Within PBEsol, NaLi3Sr2S4 [Cm] is found to have a directional harmonic mean hole mass ⟨1/mh*⟩⁻¹ of 0.711 m0, a G_VRH of 27.25 GPa, an E_VRH of 67.74 GPa, a ν (Hill average) of 0.243 and a vL (polycrystal) of 5.412 km/s.

Within r2SCAN, Cd2GeSiN4 [I-4] is found to have a directional harmonic mean hole mass ⟨1/mh*⟩⁻¹ of 1.092 m0.